Calculated properties

Task: estimate the PBEsol on HSE06 geometries result for F replacing As in zinc-blende gallium arsenide (charge +1, spin 1/2, about Cs symmetry, nucleus: F with 2 Ga at 2.04 to 2.05 Å, part of the defect, 3.13 Å from the atom with the most spin) (remark: this charge is never the stable one).
Answer: Voronoi spin population of the atom 0.075 electrons

Q: What does HSE06 on r²SCAN geometries give for a Zn atom (neighbours O at 1.85, 1.92, 2.01 and 2.48 Å; nearest metal Zn at 2.98 Å; 1.92 Å from the defect) at an O vacancy (charge +2; the missing O was bonded to 3 In and 1 Zn; nearest metals Zn at 1.9 Å, In at 2.3 Å, In at 2.6 Å, In at 2.7 Å and In at 3.2 Å) in non-crystalline In-Zn oxide of metal composition In:Zn = 2:1 (remark: such values missed their lab check; a learned potential made the glass)?
A: The QCC C_Q for Zn-67 is 47.8 MHz and the asymmetry parameter of the nuclear quadrupole interaction is 0.64.

Task: estimate the rev-vdW-DF2 result for *CH3C(N)NCH(CH2)CH2 → *CH3C(N)NCH(CH)CH2 + *H on the Al/Co-terminated CoAl(110) facet (remark: this method missed its lab check).
Answer: E_TS − E_IS, with the adsorbed reactant as initial state 0.47 eV

Task: estimate the DFT-HSE06 result for oxygen vacancy in low-density amorphous InGaZnO4 (5.53 g/cm³) (simulation cell of 168 atoms, sample ID 1) (remark: a learned potential made the glass; not checked against measurements).
Answer: long-range migration barrier from the lowest-energy site, charge state +2 1.53 eV

Task: estimate the r²SCAN-D4/SMD//B3LYP-D4 result for the attack of aqueous HF2⁻, accompanied by NH4⁺, that breaks the Ge–Ge bond of the Ge cluster model Ge(GeH3)(OH)2-GeH3 (1 M pre-complexed etchant, +3 explicit H2O, direct reaction, no adduct formed) (remark: this method missed its lab check; the change with temperature is unreliable; ωB97M-V's barriers for Ge and SiGe are far above those from measured etch rates).
Answer: log10 of the reaction rate per bond in 1/s from the Eyring equation at 80 °C with the preassociated etchant complex at 1 M -6.0

Task: estimate the optB86b-vdW result for an antiparallel SnS2/HfS2 heterobilayer with AbC AcB stacking (SnS2 on top) (stacking sequence read from the bottom up, capital letters denote anions, lattice-matched by strain) (remark: not checked against measurements; sensitive to the choice of valence shells).
Answer: distance from the top atomic plane of the lower layer to the bottom atomic plane of the upper layer 2.974 Å

Task: estimate the DFT-r2SCAN result for wurtzite Al0.67Sc0.33N with Ga on 8.33% of the cation sites ((0001) film at -2% biaxial strain, one quasi-random Al28Sc16Ga4N48 cell) (remark: not checked against measurements).
Answer: ε_⊥(0) relative to c at fixed strain 9.42 and ε_∥(0) for E ∥ c at fixed strain 11.74

Q: What does r²SCAN+rVV10 give for polar orthorhombic (Pca21) ZrO2 with Sn on 18.8% of the cation sites (fully relaxed Zr26Sn6O64 supercell, one special quasi-random structure)?
A: The effective coordination of Sn atoms is 6.1, the average bond distance of Sn to its bonded neighbors is 2.097 Å, the effective coordination of Zr atoms is 6.6, the average bond distance of Zr to its bonded neighbors is 2.142 Å, the effective coordination of O atoms is 3.3 and the average bond distance of O to its bonded neighbors is 2.133 Å.

Task: estimate the r²SCAN+rVV10 result for a wurtzite AlN(0001) capacitor with short-circuited Al(111) electrodes (6 cation planes thick, fcc Al strained to fit the film, abrupt single-domain model, at the interface that the polarization points away from) (remark: not checked against measurements; an electrode reconstructed).
Answer: distance between the film's outermost cation plane and the first electrode plane 2.85 Å, electrode rumpling (first atomic layer) 2.00 Å, Bader charge per unit area of the electrode half nearer the interface 6.90 e/nm², avg. Bader charge, outermost film N -2.41 e and maximum N–cation rumpling at the film's termination (positive for N outward) 0.62 Å

Q: What does r²SCAN-D4//PBE0-D3(BJ) give for the gas-phase reaction Si(NMe2)3(NEt2) → SiH(NMe2)3 + EtN=CHMe (remark: not checked against measurements)?
A: The ΔH‡_298K for a single step is 286.5 kJ/mol.

Task: estimate the RPBE//rev-vdW-DF2 result for the reaction NiCp2(g) + 4 SiH3Cl(g) → NiSi2(s) + 2 CpH(g) + 2 SiCl2(g) + 5 H2(g) (remark: this method missed its lab check, putting depositions too far uphill).
Answer: reaction energy from total electronic energies 0.66 eV, Gibbs reaction energy at 200 °C, all gases at 1 bar each -1.77 eV, Gibbs reaction energy at 300 °C, all gases at 1 bar each -2.24 eV and Gibbs reaction energy at 400 °C, all gases at 1 bar each -2.71 eV

Q: What does ωB97X-D3(BJ) give for the transition state of the gas-phase protolysis MoCp(CO)2(NO) + N2H4 → Mo(NH2NH)(CO)2(NO) + CpH (singlet path)?
A: The forming H–C bond length is 1.33 Å and the MBO(H···C) for the bond being formed is 0.57.

Task: estimate the DFT-r2SCAN result for Ga interstitial in a-SiBCN with 8% H (q = +1, mean over supercells) (remark: the glass is a bond-switching model; the guest binds to a flaw of the glass in some cells).
Answer: Bader charge of Ga in the initial-state minimum before the hop 0.99 e, initial-state total magnetic moment for migration 0 Bohr magnetons, nearest-neighbour distance of Ga in the initial state of migration 1.96 Å and E_strain of the glass (initial state of migration) 1.74 eV

Task: estimate the transition-state theory on optB88-vdW//r²SCAN+rVV10 (no better than guessing on published processes) result for the initial uptake of bis(tert-butylimido)bis(dimethylamido)molybdenum after the inhibitor (dimethylamino)trimethylsilane (100 Pa; a full layer wherever it stays) on bare TiN(100) vs. a-Al2O3, σ(OH) = 7.2 nm⁻² (precursor pressure of 10 Pa) (remark: r2SCAN+rVV10 missed its lab check on sticking probabilities; first steps on ideal surfaces, not a film's selectivity; one patch of a glass that a learned potential made; the slab has a lower form; this approach missed its lab check on selectivity).
Answer: log10(rate on TiN(100) / rate on Al2O3) at 150 °C 23.3

Task: estimate the ωB97M-V//ωB97X-D3(BJ) result for the gas-phase dissociative ionization e⁻ + Si(O)Me2 → Si(O)Me + CH3⁺ + 2 e⁻ (remark: not checked against measurements).
Answer: minimum energy thermochemically required for the reaction at 0 K 13.40 eV

Task: estimate the ωB97M-V//r²SCAN+rVV10 result for acetone adsorbed on amorphous SiO2 with 4.1 OH per nm² (coverage 0.69 per nm², reacted: its O on 1 Si, 1 of its C on 1 O, inserted into a surface bond, and in the surface 1 Si-O bond opened) (remark: the same calculation in r2SCAN+rVV10 missed its lab check; one small patch, and a learned potential made the glass; the surface is metastable, as it has a lower form; other products may be lower).
Answer: reactive adsorption energy E_ads vs. gas-phase adsorbate (more negative = stronger binding) -1.32 eV